* monoclinic zirconia (space group P2₁/c), Hf(Zr)-V(O) pair, net charge 0, at the O lattice position having 4 Zr atoms 2.15 to 2.27 Å away: r2SCAN (remark: such values missed their lab check, which had only other elements) initial-state Zr 3d binding-energy shift from the perfect crystal (mean over 2 atoms 2.7 Å from the defect's centre) -0.43 eV, initial-state Zr 3d binding-energy shift from the perfect crystal (one atom 3.1 Å from the defect's centre) -0.23 eV, initial-state Zr 3d binding-energy shift from the perfect crystal (one atom 3.4 Å from the defect's centre) -0.01 eV